Calculated properties

Within SevenNet-0 (machine-learned potential), Pb_In (site 1 of 5) in ordered BaIn3.5Al0.5 in C222 (1 in 21) is found to have an energy of substitution of 0.0 eV.
Within PBEsol, Fe_Mo (next to 4 Mo, 1 Ta and 3 Ti) in Mo8TaTi3 in Immm (1 in 24) is found to have an energy of substitution of 0.2 eV.
Within PET-OMat-S (machine-learned potential), Pb_Ga in Ga4Zn3Ba in P4/mmm (1 in 16) is found to have an energy of substitution of 0.4 eV.
Within r2SCAN, Zr_Ni in Ni (1 in 27) (remark: doubtful) is found to have an energy of substitution of -0.5 eV.
Within r2SCAN, Ta_Nb (site 2 of 2) in Nb3Ti5CN7 in Cm (1 in 6) is found to have an energy of substitution of 0.0 eV.
Within r2SCAN+rVV10, Ni_Co in Ga3Co2Sr in Cmcm (1 in 8) (remark: doubtful: it includes the strain energy of another functional's geometry) is found to have an energy of substitution of -0.7 eV.
C substituting for O in Zr2O in P-3m1 (1 in 9) was studied in r2SCAN+D3(BJ)-ATM, where its energy of substitution equals 3.4 eV.
Within HSE06, Ru_Rh in Ga4RhIr2 in I4/mmm (1 in 4) (remark: doubtful: it includes the strain energy of another functional's geometry) is found to have an energy of substitution of 0.5 eV.
Zn_Ag in Ag2CaBaAs2 in P-3m1 (1 in 8) was studied in r2SCAN, where its energy of substitution equals 0.5 eV.
Zn_Cu in Hf2CuNaSe5 in P21/m (1 in 4) was studied in rev-vdW-DF2 (remark: doubtful: it includes the strain energy of another functional's geometry), where its energy of substitution equals 0.2 eV.
Within PBEsol, Sn_In (next to 4 Sb) in In3NSb2 in I-4m2 (1 in 15) is found to have an energy of substitution of 0.1 eV.
Pb_Ga in Ga2TiF8 in C2/m (1 in 6) was studied in r2SCAN+rVV10, where its energy of substitution equals 1.5 eV.